1. Al1 O4 Ta1 [F-43m, cubic]: HSE06 calculated electronic band gap 6.44 eV
2. Sc1 Zn1 Zr2 [I-4m2, tetragonal]: HSE06 calculated electronic band gap 0.00 eV
3. BaSr2CaS4 [Cmmm]: LDA calculated electronic band gap 2.06 eV
4. Ga1 Li2 Mg2 O6 Tl1 [C2, monoclinic]: r2SCAN calculated electronic band gap 2.25 eV